IrZn5 (Cmmm) was studied in r²SCAN, where its bulk modulus B equals 133 GPa.
Within r²SCAN, Tl2(IO3)3 (P-1) is found to have a bulk modulus B of 30 GPa.
Within r²SCAN, SrCa2GeO (P4/mmm) is found to have a bulk modulus B of 59 GPa.
LaPtCu (P-6m2) was studied in r²SCAN, where its bulk modulus B equals 97 GPa.
Ca2Au3Bi (Pmm2) was studied in r²SCAN, where its bulk modulus B equals 58 GPa.
Within r²SCAN+rVV10, Sr4GeAs4 (P42/nmc) is found to have a bulk modulus B of 47 GPa.
SrZn2Ge2 (I4/mmm) was studied in r²SCAN, where its bulk modulus B equals 61 GPa.
Within r²SCAN, BaIr4B4 (P4_2/n) is found to have a bulk modulus B of 219 GPa.
Within r²SCAN+rVV10, C22H24Eu2O16 (P-1) is found to have a bulk modulus B of 30 GPa.
Within r²SCAN, Mg2CuZn2 (Cmc2_1) is found to have a bulk modulus B of 68 GPa.
Within r²SCAN, Sc2Ni9Al (P4/mmm) is found to have a bulk modulus B of 173 GPa.
Sr3Ti2NbO9 (P-3m1) was studied in r²SCAN+U, where its bulk modulus B equals 186 GPa.
Y2ScInO (P4/mmm) was studied in r²SCAN, where its bulk modulus B equals 91 GPa.
Sc4Ru5Ga (P4/mmm) was studied in r²SCAN, where its bulk modulus B equals 161 GPa.
AuRhS2 (R-3m) was studied in r²SCAN, where its bulk modulus B equals 116 GPa.
Within r²SCAN, Ni23B6 (Fm-3m) is found to have a bulk modulus B of 239 GPa.
Mg2MnO2(BO3) (Pbam) was studied in r²SCAN+U, where its bulk modulus B equals 166 GPa.
K2TiTeS2 (Cmcm) was studied in r²SCAN+rVV10, where its bulk modulus B equals 27 GPa.
Within r²SCAN, LuMoO4Br (P-1) is found to have a bulk modulus B of 62 GPa.
Within r²SCAN, ZrPdCu2 (Pmmn) is found to have a bulk modulus B of 153 GPa.
Within r²SCAN, La2RhIr3P4 (P-4m2) is found to have a bulk modulus B of 174 GPa.
Within r²SCAN, Ti4Bi2P (I4/mcm) is found to have a bulk modulus B of 91 GPa.
Within r²SCAN, Ca2Au3Al (Cm) is found to have a bulk modulus B of 72 GPa.
Within r²SCAN, Sr5(BO3)3F (Pnma) is found to have a bulk modulus B of 72 GPa.